Computed values

We ran HSE06 ΔSCF on r2SCAN+rVV10 geometries on a surface O atom (bonded to H and Si, and to Ni of the adsorbate; 0.3 Å below the adsorbate-free surface's top heavy atom) beside the adsorbed product of the step O-Ni(C5H5)* + H2S → O-Ni(SH)* + CpH (earlier: NiCp2 binds at O-H and loses Cp as CpH) on α-cristobalite SiO2(101) with 4.9 single silanols per nm² (coverage 0.61 per nm²) (remark: its lab check passed, but had no case like this; the product may have lower forms) and found that its core-level O 1s binding energy (from the vacuum level of the adsorbate-free surface, calibrated to one measured line) is 539.86 eV and its core-level O 1s binding-energy shift (relative to the substrate's own line) is 1.91 eV.